DFT results

Compound & Symmetry & Case & Theory & Remark & Result \\
\hline
B3 AlAs & - & S substituting for As, charge +1 & DFT (r2SCAN) & such values missed their lab check; one k-point can split like atoms by about 0.3 eV & initial-state As 3d binding-energy shift from the perfect crystal (mean over 11 atoms 4.0 Å from the defect's centre) 0.36 eV \\
zinc-blende GaAs & F-43m & Ga on As's site next to a vacancy of As, charge +1 & DFT (r2SCAN) & such values missed their lab check; one k-point can split like atoms by about 0.3 eV & initial-state As 3d binding-energy shift from the perfect crystal (mean over 2 atoms 3.4 Å from the defect's centre) 0.05 eV; initial-state As 3d binding-energy shift from the perfect crystal (mean over 2 atoms 3.5 Å from the defect's centre) 0.31 eV; initial-state As 3d binding-energy shift from the perfect crystal (mean over 2 atoms 5.0 Å from the defect's centre) 0.36 eV; initial-state As 3d binding-energy shift from the perfect crystal (mean over 2 atoms 5.1 Å from the defect's centre) 0.00 eV; initial-state As 3d binding-energy shift from the perfect crystal (one atom 5.3 Å from the defect's centre) 0.19 eV; initial-state As 3d binding-energy shift from the perfect crystal (mean over 2 atoms 5.6 Å from the defect's centre) 0.37 eV \\
CuAu-type InGaAs2 & - & complex formed by Zn substituting for Ga and Te substituting for As, In and Ga in alternate (001) planes (the real alloy is mostly random), charge 0 & DFT (r2SCAN) & such values missed their lab check; one k-point can split like atoms by about 0.3 eV & initial-state As 3d binding-energy shift from the perfect crystal (mean over 2 atoms 3.0 Å from the defect's centre) -0.26 eV; initial-state As 3d binding-energy shift from the perfect crystal (one atom 3.2 Å from the defect's centre) -0.27 eV; initial-state As 3d binding-energy shift from the perfect crystal (mean over 2 atoms 4.3 Å from the defect's centre) 0.06 eV \\
c-BAs & - & Bi substituting for B, charge 0 & DFT (r2SCAN) & such values missed their lab check; one k-point can split like atoms by about 0.3 eV & initial-state As 3d binding-energy shift from the perfect crystal (mean over 3 atoms 2.6 Å from the defect's centre, the lower in value of 2 sorts there) -0.15 eV; initial-state As 3d binding-energy shift from the perfect crystal (one atom 2.6 Å from the defect's centre, the higher in value of 2 sorts there) 0.10 eV \\